Relaxed structures from a DFT study of the reaction NH3* → NH2* + H* on Mo(110) precovered with 1.7 acac per nm²

They can include metastable forms and reference structures, such as a clean host or a free molecule. Learned potentials proposed many of the starting structures, and made any amorphous part.

A slab (C15H21Mo100O6), relaxed in rev-vdW-DF2 with the first 50 atoms held:
142
Lattice="13.6343 0 0 -4.5448 12.8545 0 0 0 25" pbc="T T F"
Mo 0 0 6
Mo 2.727 0 6
Mo 5.454 0 6
Mo 8.181 0 6
Mo 10.907 0 6
Mo -0.909 2.571 6
Mo 1.818 2.571 6
Mo 4.545 2.571 6
Mo 7.272 2.571 6
Mo 9.998 2.571 6
Mo -1.818 5.142 6
Mo 0.909 5.142 6
Mo 3.636 5.142 6
Mo 6.363 5.142 6
Mo 9.089 5.142 6
Mo -2.727 7.713 6
Mo 0 7.713 6
Mo 2.727 7.713 6
Mo 5.454 7.713 6
Mo 8.181 7.713 6
Mo -3.636 10.284 6
Mo -0.909 10.284 6
Mo 1.818 10.284 6
Mo 4.545 10.284 6
Mo 7.272 10.284 6
Mo 0.909 1.286 8.226
Mo 3.636 1.286 8.226
Mo 6.363 1.286 8.226
Mo 9.089 1.286 8.226
Mo 11.816 1.286 8.226
Mo 0 3.856 8.226
Mo 2.727 3.856 8.226
Mo 5.454 3.856 8.226
Mo 8.181 3.856 8.226
Mo 10.907 3.856 8.226
Mo -0.909 6.427 8.226
Mo 1.818 6.427 8.226
Mo 4.545 6.427 8.226
Mo 7.272 6.427 8.226
Mo 9.999 6.427 8.226
Mo -1.818 8.998 8.226
Mo 0.909 8.998 8.226
Mo 3.636 8.998 8.226
Mo 6.363 8.998 8.226
Mo 9.089 8.998 8.226
Mo -2.727 11.569 8.226
Mo 0 11.569 8.226
Mo 2.727 11.569 8.226
Mo 5.454 11.569 8.226
Mo 8.181 11.569 8.226
Mo -0.004 0.013 10.416
Mo 5.452 0.013 10.434
Mo 10.936 0.018 10.412
Mo -0.901 2.588 10.449
Mo 1.82 2.567 10.441
Mo 4.528 2.567 10.444
Mo 7.239 2.563 10.444
Mo 5.436 7.698 10.438
Mo 8.194 7.736 10.433
Mo 10.904 7.714 10.402
Mo 1.834 10.305 10.43
Mo 3.653 12.852 10.443
Mo 9.985 2.588 10.452
Mo 3.623 5.146 10.467
Mo 6.363 5.12 10.479
Mo 9.073 5.125 10.492
Mo 11.787 5.149 10.462
Mo 0.906 5.151 10.47
Mo -0.001 7.712 10.49
Mo 2.706 7.73 10.462
Mo -3.64 10.298 10.496
Mo -0.896 10.276 10.483
Mo 4.569 10.259 10.493
Mo 7.262 10.283 10.504
Mo -1.817 12.845 10.468
Mo 6.322 1.248 12.548
Mo 2.702 11.577 12.547
Mo 0.911 1.263 12.576
Mo 3.646 1.324 12.578
Mo 9.06 1.261 12.554
Mo 11.796 1.297 12.554
Mo 0.01 3.808 12.553
Mo 2.729 3.831 12.591
Mo 10.913 3.788 12.624
Mo -0.937 6.411 12.604
Mo 4.46 6.435 12.563
Mo 7.222 6.474 12.602
Mo 9.114 8.929 12.615
Mo -2.768 11.642 12.601
Mo 8.177 3.723 12.725
Mo 5.44 3.89 12.674
Mo 1.794 6.38 12.698
Mo 9.969 6.447 12.679
Mo -1.857 8.921 12.658
Mo 6.37 8.866 12.725
Mo 0.983 9.042 12.713
Mo 3.683 9.076 12.669
Mo -0.006 11.54 12.653
Mo 8.154 11.602 12.718
Mo 5.461 11.681 12.666
O -1.469 10.645 14.032
O 9.627 4.176 14.24
O 6.847 4.33 14.262
O 0.44 6.443 14.332
O 7.85 9.278 14.251
O 5.091 9.396 14.324
C -0.305 8.697 14.482
C -0.195 10.17 14.555
C 9.668 5.521 14.694
C 7.029 5.666 14.678
C 0.814 7.761 14.65
H -1.331 8.285 14.737
C 7.91 10.621 14.704
C 5.263 10.757 14.673
C 8.371 6.179 14.792
C 6.616 11.291 14.79
H 4.954 5.941 15.22
H 8.406 7.145 15.306
H 3.213 11.04 15.286
H 6.649 12.223 15.363
H 11.641 5.349 15.563
C 5.962 6.151 15.627
H 9.866 10.39 15.586
H 0.203 11.999 15.647
H 2.561 7.067 15.688
C 4.231 11.233 15.668
C 10.641 5.718 15.834
H 6.046 7.233 15.798
C 1.761 7.81 15.826
C 8.881 10.805 15.847
C 0.185 10.912 15.815
H 2.234 8.794 15.928
H 4.322 12.313 15.851
H 10.722 6.788 16.082
H 9.01 11.873 16.072
H 1.182 10.607 16.157
H 6.042 5.622 16.596
H -0.542 10.688 16.617
H 4.349 10.694 16.628
H 10.295 5.178 16.734
H 1.222 7.572 16.762
H 8.509 10.295 16.757
